[r2SCAN+rVV10 with HSE06 band edges] P-3m1 MgBr2(0001) on R-3m Ca2AsI(0001): valence band lineup (MgBr2 measured from Ca2AsI) = -2.74 eV, conduction band lineup (MgBr2 measured from Ca2AsI) = 0.612 eV
[r2SCAN+rVV10 with HSE06 band edges] Fm-3m NaI(100) on F-43m InSb(110): valence band lineup (NaI measured from InSb) = -2.10 eV, conduction band lineup (NaI measured from InSb) = 2.16 eV
[r2SCAN+rVV10 with HSE06 band edges] cubic lithium sulfide (111)/orthorhombic tantalum(V) nitride (001) junction: valence band lineup (Li2S measured from Ta3N5) = -0.780 eV, conduction band lineup (Li2S measured from Ta3N5) = 1.31 eV
[r2SCAN+rVV10 with HSE06 band edges] spinel magnesium orthogermanate (110)/spinel zinc rhodium oxide (110) junction: valence band lineup (Mg2GeO4 measured from ZnRh2O4) = -2.26 eV, conduction band lineup (Mg2GeO4 measured from ZnRh2O4) = 0.0521 eV
[r2SCAN+rVV10 with HSE06 band edges] tetragonal zirconia(101)/monoclinic strontium metasilicate (10-1) junction, fit 3: valence band lineup (ZrO2 measured from SrSiO3) = 0.0394 eV, conduction band lineup (ZrO2 measured from SrSiO3) = -0.726 eV
[r2SCAN+rVV10 with HSE06 band edges] rhombohedral alumina(0001)/rhombohedral RbHoSe2(10-14) junction (remark: 4f levels left out): valence band lineup (Al2O3 measured from RbHoSe2) = -2.47 eV, conduction band lineup (Al2O3 measured from RbHoSe2) = 3.17 eV
[r2SCAN+rVV10 with HSE06 band edges] cubic zinc selenide (110)/orthorhombic scandium aluminate (100) junction: valence band lineup (ZnSe measured from ScAlO3) = 2.57 eV, conduction band lineup (ZnSe measured from ScAlO3) = -1.63 eV
[r2SCAN+rVV10 with HSE06 band edges] F-43m AlP(100) on Fm-3m CaO(100): valence band lineup (AlP measured from CaO) = 2.16 eV, conduction band lineup (AlP measured from CaO) = -0.883 eV
[r2SCAN+rVV10 with HSE06 band edges] titanium dioxide (100) (P42/mnm)/cubic barium zirconate (100) junction: valence band lineup (TiO2 measured from BaZrO3) = -0.388 eV, conduction band lineup (TiO2 measured from BaZrO3) = -1.69 eV
[r2SCAN+rVV10 with HSE06 band edges] cubic zinc selenide (110)/orthorhombic ScAlN2(010) [wurtzite (10-10)] junction, fit 2: valence band lineup (ZnSe measured from ScAlN2) = 0.245 eV, conduction band lineup (ZnSe measured from ScAlN2) = -1.62 eV
[r2SCAN+rVV10 with HSE06 band edges] Fm-3m CaS(100) on I4/mmm Sr2TiO4(001), fit 2: valence band lineup (CaS measured from Sr2TiO4) = 0.345 eV, conduction band lineup (CaS measured from Sr2TiO4) = 0.206 eV
[r2SCAN+rVV10 with HSE06 band edges] Fm-3m BaO(100) on P-43m Cu3NbS4(100): valence band lineup (BaO measured from Cu3NbS4) = 0.563 eV, conduction band lineup (BaO measured from Cu3NbS4) = 1.21 eV
[r2SCAN+rVV10 with HSE06 band edges] rock-salt lithium fluoride (100)/tetragonal Cs2HgO2(001) junction: valence band lineup (LiF measured from Cs2HgO2) = -5.49 eV, conduction band lineup (LiF measured from Cs2HgO2) = 2.95 eV
[r2SCAN+rVV10 with HSE06 band edges] titanium dioxide (101) (I41/amd)/cubic barium telluride (100) junction: valence band lineup (TiO2 measured from BaTe) = -3.15 eV, conduction band lineup (TiO2 measured from BaTe) = -1.60 eV
[r2SCAN+rVV10 with HSE06 band edges] cubic zinc selenide (110)/defect chalcopyrite zinc indium selenide (100) junction: valence band lineup (ZnSe measured from ZnIn2Se4) = 0.0901 eV, conduction band lineup (ZnSe measured from ZnIn2Se4) = 0.615 eV
[r2SCAN+rVV10 with HSE06 band edges] R-3c Al2O3(01-12) on Pmc21 ScAlN2(010) [wurtzite (10-10)]: valence band lineup (Al2O3 measured from ScAlN2) = -2.07 eV, conduction band lineup (Al2O3 measured from ScAlN2) = 1.92 eV
[r2SCAN+rVV10 with HSE06 band edges] rock-salt lithium iodide (100)/rhombohedral gallium borate (10-11) junction: valence band lineup (LiI measured from GaBO3) = 3.30 eV, conduction band lineup (LiI measured from GaBO3) = 1.96 eV
[r2SCAN+rVV10 with HSE06 band edges] cubic silicon(111)/trigonal calcium magnesium nitride (0001) junction: valence band lineup (Si measured from CaMg2N2) = 0.396 eV, conduction band lineup (Si measured from CaMg2N2) = -1.79 eV
[r2SCAN+rVV10 with HSE06 band edges] cubic zinc selenide (110)/rutile cobalt(II) fluoride (100) junction: valence band lineup (ZnSe measured from CoF2) = 1.64 eV, conduction band lineup (ZnSe measured from CoF2) = -0.984 eV
[r2SCAN+rVV10 with HSE06 band edges] tetragonal tin dioxide (100)/cubic cesium lead fluoride (100) junction: valence band lineup (SnO2 measured from CsPbF3) = -2.61 eV, conduction band lineup (SnO2 measured from CsPbF3) = -2.52 eV
[r2SCAN+rVV10 with HSE06 band edges] hexagonal cadmium sulfide (10-10)/tetragonal lutetium phosphate (100) junction: valence band lineup (CdS measured from LuPO4) = 2.86 eV, conduction band lineup (CdS measured from LuPO4) = -3.24 eV
[r2SCAN+rVV10 with HSE06 band edges] I41/amd TiO2(101) on Fdd2 Au2O3(010): valence band lineup (TiO2 measured from Au2O3) = -0.898 eV, conduction band lineup (TiO2 measured from Au2O3) = 0.194 eV
[r2SCAN+rVV10 with HSE06 band edges] cubic barium fluoride (111)/orthorhombic rubidium trisulfide (110) junction: valence band lineup (BaF2 measured from Rb2S3) = -4.73 eV, conduction band lineup (BaF2 measured from Rb2S3) = 1.71 eV
[r2SCAN+rVV10 with HSE06 band edges] trigonal lanthanum oxide (01-11)/fluorite thorium dioxide (111) junction, fit 2: valence band lineup (La2O3 measured from ThO2) = 0.0324 eV, conduction band lineup (La2O3 measured from ThO2) = -0.725 eV
[r2SCAN+rVV10 with HSE06 band edges] monoclinic yttrium tantalate (001)/monoclinic Y2MoO6(010) junction, fit 2: valence band lineup (YTaO4 measured from Y2MoO6) = -0.408 eV, conduction band lineup (YTaO4 measured from Y2MoO6) = 1.89 eV
[r2SCAN+rVV10 with HSE06 band edges] cubic rubidium chloride (100)/tetragonal actinium oxybromide (001) junction: valence band lineup (RbCl measured from AcOBr) = 0.345 eV, conduction band lineup (RbCl measured from AcOBr) = 1.45 eV
[r2SCAN+rVV10 with HSE06 band edges] rock-salt sodium iodide (100)/hexagonal manganese telluride (10-10) junction: valence band lineup (NaI measured from MnTe) = -0.938 eV, conduction band lineup (NaI measured from MnTe) = 2.47 eV
[r2SCAN+rVV10 with HSE06 band edges] rhombohedral bismuth triiodide (0001)/trigonal BaMg2P2(0001) junction: valence band lineup (BiI3 measured from BaMg2P2) = -2.41 eV, conduction band lineup (BiI3 measured from BaMg2P2) = -2.16 eV
[r2SCAN+rVV10 with HSE06 band edges] cubic gallium arsenide (110)/cubic strontium zirconate (110) junction: valence band lineup (GaAs measured from SrZrO3) = 3.27 eV, conduction band lineup (GaAs measured from SrZrO3) = -0.269 eV
[r2SCAN+rVV10 with HSE06 band edges] double perovskite tricalcium tungstate (010)/orthorhombic scandium(III) selenide (001) junction: valence band lineup (Ca3WO6 measured from Sc2Se3) = -2.12 eV, conduction band lineup (Ca3WO6 measured from Sc2Se3) = 1.25 eV
[r2SCAN+rVV10 with HSE06 band edges] cubic potassium bromide (100)/tetragonal Rb2CaH4(001) junction: valence band lineup (KBr measured from Rb2CaH4) = -0.878 eV, conduction band lineup (KBr measured from Rb2CaH4) = 0.211 eV
[r2SCAN+rVV10 with HSE06 band edges] zinc-blende zinc telluride (111)B/orthorhombic Ag2BaSnSe4(010) junction: valence band lineup (ZnTe measured from Ag2BaSnSe4) = 0.369 eV, conduction band lineup (ZnTe measured from Ag2BaSnSe4) = 1.53 eV